Computed values

## bare Co(0001) slab, surface Co atom (bonded to 9 Co, and to F of the adsorbate; 0.1 Å above the adsorbate-free surface's top heavy atom; one of 7 alike) beside reacted SF6 (split into F4S (on Co) and 2 × F (on Co)), coverage 1.19 × 10¹⁴ cm⁻²
r2SCAN ΔSCF on r2SCAN+rVV10 geometries results
remark: its lab check passed, but had no case like this; its calibration, in a metal, may not carry over; other products may be lower; about the mean of a spin-split line
Co 2p3/2 core-level binding energy relative to E$_F$ (calibrated against one experimental peak): 778.30 eV

## C$_6$H$_6$ on the (110) surface of molybdenum precovered with 4.5 CN species per nm², in-plane cell area 1.12 nm²
optB88-vdW//rev-vdW-DF2 results
remark: the same calculation in rev-vdW-DF2 missed its lab check on clean surfaces; the layer rearranges into a higher form than its reference, and a lower one may exist
adsorption energy (negative values indicate binding): -1.60 eV
change in adsorption energy relative to the clean surface (positive = weaker binding): 0.72 eV

## amorphous InGaZnO$_4$, Zn atom (neighbours O at 1.99, 2.01 and 2.01 Å; nearest metal Zn at 2.65 Å; 1.86 Å from the defect) with the most spin in its sphere at an O vacancy (charge +1; the missing O was bonded to 1 Ga and 3 Zn; nearest metals Zn at 1.8 Å, Zn at 1.9 Å, Zn at 2.6 Å, Ga at 3.0 Å and In at 3.4 Å)
HSE06 on r2SCAN geometries results
remark: a learned potential made the glass; this form is never the stable one in HSE06
local s spin magnetization inside the PAW sphere: 0.085 electrons
spin-up minus spin-down p occupancy of the atom's PAW sphere: 0.062 electrons
net spin of d character in the atom's projector augmented-wave sphere: -0.003 electrons

## amorphous 4:2:3 indium-gallium-zinc oxide, In atom (bonded to 5 O and 1 H; to 5 O without the defect; 2.39 Å from the defect) at interstitial H (charge -1; as H on metal; nearest metals Zn at 1.7 Å, Zn at 1.8 Å, In at 2.4 Å, In at 3.2 Å and Ga at 3.2 Å)
LAK on r2SCAN geometries results
remark: such values missed their lab check, which had only other elements; a learned potential made the glass; usually not the lowest form at this charge; includes a lasting rearrangement of the glass
indium-115 quadrupolar coupling C_Q: -115 MHz

## surface reaction AlCl* ⟶ Al* + Cl* on the Al/Rh-terminated RhAl(110) slab
RPBE//rev-vdW-DF2 results
activation energy from the adsorbed reactant: 1.28 eV
energy of the activated complex relative to the reactant in the gas phase: -1.40 eV

## gaseous Rh(NMe2)2, name: bis(dimethylamido)rhodium
ωB97X-D3(BJ) results
zero-point energy: 4.475 eV

## amorphous Al2O3 on amorphous InGa3Zn2O8, Al atom (bonded to 4 O at 1.75 to 1.78 Å; 4.2 Å into the amorphous Al2O3 from the interface) in a stack
HSE06 ΔSCF results
remark: atoms' shifts narrowly missed their lab check; one small model of the interface; the frozen core made Al's shifts 12% off in test molecules
E$_B$ − ⟨E$_B$⟩ for Al 2p (average taken inside the amorphous Al$_2$O$_3$): -0.42 eV

## polar orthorhombic (Pca21) Hf0.5Zr0.5O2 with Mg on 3.12% of the cation sites and compensating vacancies on 1.56% of the O sites, (001) film at -2% biaxial strain, one quasi-random Zr16Hf15MgO63 cell, uniform polarization reversal with oxygen crossing the cation planes, through Pbcm
r2SCAN+rVV10 results
remark: this method missed its lab check; real films switch at far lower fields
E$_c$ (intrinsic, max. path slope, forward): 17.5 MV/cm
intrinsic coercive field for backward switching, from the steepest slope of the energy path: 17.6 MV/cm

## the reaction Ni(PF3)4(g) + Al(CH3)3(g) → NiAl(s) + 4 PF3(g) + 3/2 C2H6(g)
optB88-vdW//rev-vdW-DF2 results
remark: this method missed its lab check, putting depositions too far uphill
E$_{elec}$(products) − E$_{elec}$(reactants): -0.17 eV
reaction free energy ΔG(T = 200 °C, p$_i$ = 1 bar for each gas): -2.51 eV
reaction free energy ΔG(T = 300 °C, p$_i$ = 1 bar for each gas): -2.97 eV
reaction free energy ΔG(T = 400 °C, p$_i$ = 1 bar for each gas): -3.41 eV

## amorphous indium-zinc oxide (1:2 In:Zn), O atom (bonded to 1 In and 3 Zn; 2.88 Å from the defect) at an O vacancy (charge +2; the missing O was bonded to 1 In and 3 Zn; nearest metals Zn at 2.0 Å, Zn at 2.2 Å, In at 2.4 Å, Zn at 2.7 Å and Zn at 3.3 Å)
r²SCAN results
remark: such values missed their lab check; a learned potential made the glass; includes a lasting rearrangement of the glass
C_Q(¹⁷O): -2.31 MHz
quadrupolar asymmetry: 0.30

## the reaction Al(N(CH3)2)Br2* → AlBr2* + N(CH3)2* on Al-terminated Al3Ta(110)
rev-vdW-DF2 results
Al–N distance in the transition state, breaking bond: 2.95 Å
imaginary frequency of the transition state (magnitude, rigid slab): 180 cm-1
net atomic Bader charges summed over the adsorbate in the transition state: -1.18 e
ΔZPE‡ (forward): -0.05 eV

## B2 MgRh, geometry optimized at the r²SCAN level
GGA-PBEsol results
ρ₀λ product (constant mean free path approximation): 7.65 ×10⁻¹⁶ Ω m²

## Mo(CO)6 on am-SiO2 with a surface OH concentration of 4.1×10¹⁴ cm⁻², undissociated, 0.69 molecules/nm²
RPA+rSE@PBEsol//r2SCAN+rVV10 results
remark: not checked against measurements; one small patch, and a learned potential made the glass; the surface is metastable, as it has a lower form
E$_{ads}$ (negative for stable adsorption): -0.73 eV

## L1₂-ordered AgPt$_3$
r2SCAN+SOC results
remark: not checked against measurements
ρ₀λ product (constant mean free path approximation): 7.57 ×10⁻¹⁶ Ω m²

## interstitial C at the Σ3 (111)[1-10] symmetric tilt grain boundary in bcc W, one C atom per 0.17 nm² of boundary, pulled along its normal at 0 K with the lateral lattice held, 30-site bicrystal 4.5 Å across at its narrowest with boundaries 14 Å apart, strain counted from the clean bicrystal's length
r²SCAN results
remark: not fully relaxed
largest void radius at 27% strain (measured to the nearest nucleus): 2.7 Å
largest lateral slip between neighbouring atoms (at 27% strain): 2.1 Å

## a-Si$_3$N$_4$ with F and NH (rearranged structure), one impact of a neutral 25 eV Ar atom, incident along the normal, aimed at a point 0.1 Å from the highest Si atom, on a line that passes 0.69 Å from F 0.6 Å above the top and 0.10 Å from Si 0.8 Å below the top, slab at 0 K, at the moment of the greatest force on the projectile
PBEsol on r2SCAN geometries results
remark: not checked against measurements; one trajectory, not a mean; a learned potential made the glass
P.E. w.r.t. the resting slab and a non-interacting projectile: 7.42 eV

## bare monoclinic HfO2(-111), Si atom (in C4H12NSi; bonded to N and 2 C, and to O of the surface) of reacted SiMe2(NMe2)2 (split into C4H12NSi (on Hf and O) and C2H6N (on Hf)), coverage 0.76 per nm²
r2SCAN ΔSCF on r2SCAN+rVV10 geometries results
remark: its lab check passed, but had no case like this; other products may be lower
binding energy E$_b$ of the silicon 2p3/2 level with respect to the vacuum level of the surface without adsorbates (calibrated to one measured line): 106.78 eV

## one Bi atom on unsupported monolayer 1H-MoS$_2$ with a 21.8° tilt boundary of pentagon-heptagon pairs, Mo-Mo bonded
rev-vdW-DF2 on r2SCAN+rVV10 geometries results
remark: the same calculation in r2SCAN+rVV10 missed its lab check
binding energy at the most stable site, relative to the free atom (positive = bound): 2.08 eV
transition-state energy for penetration relative to the free atom: 1.65 eV
energy at the most stable site relative to an adatom on the pristine sheet: -1.68 eV
energy of the penetration transition state referenced to the adatom on the pristine sheet: 2.05 eV

## amorphous 1:2:1 indium-gallium-zinc oxide, O atom (neighbours Ga at 1.83 Å (which has 4 O), Zn at 1.89 Å (4 O), In at 2.05 Å (5 O)), non-defective cell, melt-quench realization 2, spectrum broadened by 1 eV, photon energies calibrated using the experimental ZnO peak
r2SCAN with half a core hole results
remark: such values missed their lab check; a learned potential made the glass
rising-edge energy at 0.25 Mb in the O K-edge absorption spectrum: 531.69 eV
center of gravity of the O K-edge absorption from 528 to 548 eV: 539.20 eV
E$_{peak}$ (O K-edge XAS, peak 1 of 4): 532.5 eV
O K-edge photoabsorption peak location (no. 2 of 4): 535.9 eV
O K-edge XANES peak position (peak 3 of 4): 537.5 eV
O K-edge XAS peak position (4th of 4 peaks): 547.3 eV

## reaction [TiO(H$_2$O)$_5$]²⁺ + C$_2$H$_2$O$_4$ ⇌ [TiO(C$_2$H$_2$O$_4$)(H$_2$O)$_4$]²⁺ + H$_2$O in aqueous solution, ligand, in any protonation state: oxalate
LC-ωPBE-D3(BJ)/SMD//B3LYP-D4 with no outer waters results
remark: not checked against measurements, and ωB97M-V/SMD's mean absolute error on binding constants is 8.1 log units
logarithm of the equilibrium constant (log_10 K) at 25 °C: -4.1

## bare Al(111) slab, Cl atom (bonded to Al of the surface) of the adsorbed product of the step MoCl4* → MoCl3* + Cl* (earlier: MoCl5 dissociates at its bond to Cl), coverage 0.91 × 10¹⁴ cm⁻²
PBEsol ΔSCF on r2SCAN+rVV10 geometries results
remark: its lab check passed, but had no case like this; the product may have lower forms
Cl 2p3/2 core-level binding energy relative to E$_F$ (calibrated against one experimental peak): 198.54 eV

## NO adsorbed on bare Ge(100), with buckled dimers (p(2×2)), coverage 0.78 per nm², intact
ωB97M-V//r2SCAN+rVV10 results
remark: the same calculation in r2SCAN+rVV10 missed its lab check
E$_{ads}$ (negative for stable adsorption): -0.26 eV

## polar-oriented GaN with SiO$_2$ overlayers, Si atom (bonded to 4 O at 1.59 to 1.83 Å; 3.2 Å from the defect's centre; 3.9 Å into the amorphous SiO2 from the interface at the Ga face (0001) of GaN) at an O vacancy (charge +2; 3.6 Å into the amorphous SiO2 from the interface at the Ga face (0001) of GaN) in a stack
PBEsol ΔSCF on HSE06 geometries results
remark: atoms' shifts narrowly missed their lab check; one small model of the interface; atoms move off their sites; the frozen core made Si's shifts 12% too large in test molecules
XPS binding-energy shift of Si 2p from the same atom's defect-free value: 1.94 eV
initial-state Si 2p binding energy shift relative to the same atom in the defect-free structure: 2.04 eV
final-state contribution to the Si 2p core-level shift relative to the same atom without the defect: -0.10 eV

## hydroxylated α-Al$_2$O$_3$(0001) surface with 15.3 bridging OH groups per nm², O atom (in CH4AlO; bonded to H and Al; accepting an H bond from O) of the adsorbed product of the step O-AlMe2* + H2O → O-AlMe(OH)* + CH4 (earlier: AlMe3 monomer binds at O-H and loses Me as CH4), coverage 0.73 × 10¹⁴ cm⁻²
PBEsol ΔSCF on r2SCAN+rVV10 geometries results
remark: its lab check passed, but had no case like this; the product may have lower forms
binding energy E$_b$ of the oxygen 1s level with respect to the vacuum level of the surface without adsorbates (calibrated to one measured line): 535.30 eV
XPS chemical shift of O 1s from the substrate component: 0.96 eV